Computed values

Within r2SCAN meta-GGA, V2P (No. 62) is found to have a density of states within about 0.4 eV of the Fermi level of 0.748 states/eV per atom.